[optB88-vdW//rev-vdW-DF2] Al(CH3)I adspecies on the Al termination of CuAl2(001) (theta phase) (remark: the same calculation in rev-vdW-DF2 missed its lab check): E_f (vs. Al(s), CH4(g), HI(g), H2(g)) = -1.72 eV
[ωB97M(2)//PBE0-D3(BJ)] gas-phase reaction La(iPrCp)3 + HF → La(iPrCp)2F + iPrCpH (remark: not checked against measurements): enthalpy change of the reaction at 298 K = -3.8 kJ mol⁻¹
[ωB97M-V//PBE0-D3(BJ) in PySCF] gas-phase reaction CoEt(CO)4 → CoEt(CO)3 + CO (remark: this method missed its lab check): ΔH_diss(298 K) of the bond = 79.4 kJ mol⁻¹
[hybrid DFT (HSE06)] an O vacancy holding one H in amorphous InGaZnO4 (cooled at 270 K/ps), mean over 3 sites with 2 In + 1 Ga around the site (remark: a learned potential made the glass; not checked against measurements; in r2SCAN it would probably ionise first at some sites): minimum one-step migration barrier of H from a metal cation to a lattice oxygen, giving OH, in the +1 charge state = 1.37 eV
[scalar-relativistic r2SCAN] isolated neutral Al–Fe atom pair, lowest-energy electronic state found: gap from the lowest to the next electron configuration found with the atoms 1.2 Å apart = 0.02 eV, gap from the lowest to the next electron configuration found with the atoms 1.3 Å apart = 0.09 eV, gap from the lowest to the next electron configuration found with the atoms 1.4 Å apart = 0.52 eV, gap from the lowest to the next electron configuration found with the atoms 1.6 Å apart = 0.02 eV, gap from the lowest to the next electron configuration found with the atoms 1.8 Å apart = 0.12 eV, gap from the lowest to the next electron configuration found with the atoms 2 Å apart = 0.37 eV
[optB88-vdW//rev-vdW-DF2] the reaction SiH(CH3)2* → Si(CH3)2* + H* on Cu(111) (remark: not checked against measurements): ΔE_rxn (species adsorbed separately) = 0.17 eV
[scalar-relativistic CCSD(T)] isolated neutral H–Ar atom pair, lowest-energy state found, with respect to the isolated atoms (remark: not checked against measurements): interatomic potential at 0.05 Å = 3726.9 eV, interatomic potential at 0.07 Å = 2390.8 eV, interatomic potential at 0.1 Å = 1433.1 eV, interatomic potential at 0.125 Å = 1013.7 eV, interatomic potential at 0.15 Å = 753.3 eV, interatomic potential at 0.2 Å = 462.8 eV
[RPBE] Mo3Si [Pm-3n, cubic], Mo_Si–V_Si defect complex (remark: not checked against measurements): E_bind (positive means attraction) for Si vacancy and Mo on Si's site = 0.00 eV
[r2SCAN ΔSCF on r2SCAN+rVV10 geometries] bare alpha-Al2O3 (0001), C atom (bonded to H and 2 C) of intact adsorbed pyrrole, adsorbed at a surface density of 0.73 × 10¹⁴ per cm² (remark: not checked against measurements): core-level C 1s binding-energy shift (relative to C bonded to H and 2 C in gaseous pyrrole) = 0.11 eV, initial-state part of the C 1s shift (relative to C bonded to H and 2 C in gaseous pyrrole) = 1.12 eV, final-state (screening) part of the C 1s shift (relative to C bonded to H and 2 C in gaseous pyrrole) = -1.01 eV
[DFT (r2SCAN)] polar orthorhombic (Pca21) HfO2 with Ga on 12.5% of the cation sites and Nb on 12.5% of the cation sites, stress-free, one quasi-random Hf24Ga4Nb4O64 cell, single domain, axis 1 the long one and 3 along the polarization as counted from fluorite (remark: not checked against measurements): piezoelectric stress coefficient e31 = -5.70 C/m², piezoelectric stress coefficient e32 = -3.17 C/m², piezoelectric stress coefficient e15 = -0.81 C/m², piezoelectric stress coefficient e24 = 0.59 C/m²
[DFT-PBEsol] Al at the (10-12)[1-210] symmetric tilt grain boundary in hcp Ru, one solute atom per 0.69 nm² (remark: only its sign in r2SCAN was checked against measurements): Rice-Wang strengthening energy per solute atom (positive = strengthening, negative = embrittling), solute in its most stable site on either fracture surface = -0.69 eV
[ωB97X-D3(BJ)] the gas-phase reaction Al(CH3CH(CH3)O)(CH3)2 + HOSiH2OSiH2OH → Al(OSiH2OSiH2OH)(CH3CH(CH3)O)(CH3) + CH4, second reactant: a molecular model of a pair of neighbouring silanols; surface modeled: silica (remark: the new group bends back onto the metal, which a surface may not allow): entropy change of the reaction at 298 K and 1 bar = -96.2 J/(mol K), ΔZPE of reaction = 6.3 kJ mol⁻¹
[RPBE//rev-vdW-DF2] F adatom overlayer on Si-terminated TiSi2(111) (C54 phase), A = 1.36 nm² (remark: not checked against measurements; the surface itself rearranges; at best metastable in rev-vdW-DF2; lies above a mixture of thinner and denser layers in rev-vdW-DF2; may be far too high, as forms that rebuild the surface were set aside): E_f per adsorbate at 13.2 nm⁻² (average, referenced to F2(g)) = -3.55 eV
[harmonic transition-state theory on optB88-vdW//rev-vdW-DF2] formation of Al(CH3)2* and CH3CH(CH3)O* from Al(CH3CH(CH3)O)(CH3)2* on the Al3Ti(110) surface terminated by aluminum (remark: the same calculation in rev-vdW-DF2 missed its lab check on barriers; only an estimate, as no saddle converged; a reactant or product has no intact minimum): log10 of the reverse rate constant in s⁻¹ at 300 °C, per site at unit coverages = 10.5
[optB88-vdW//rev-vdW-DF2] H abstraction from NH3* by Me-amd* yielding NH2* and HMe-amd* on the (111) surface of iridium, HMe-amd: N,N'-dimethylacetamidine, Me-amd: N,N'-dimethylacetamidinate (remark: not checked against measurements): ΔE_rxn (species adsorbed separately) = 0.54 eV
[DFT (r2SCAN)] amorphous GaZnO_x (Ga/Zn = 5/1), O atom (bonded to 3 Ga; 3.75 Å from the defect) at interstitial H (charge +1; as a hydroxyl; nearest metals Ga at 2.3 Å, Ga at 2.4 Å, Zn at 2.4 Å, Ga at 2.7 Å and Ga at 2.8 Å) (remark: not checked against measurements; a learned potential made the glass; without the cell's charged background, about 0.2 eV higher per unit of positive charge; with the core hole its sign may differ): initial-state O 1s binding energy relative to the average for oxygen in the defect-free film = 0.04 eV, initial-state ΔBE(O 1s) vs. the same atom without the defect = 0.07 eV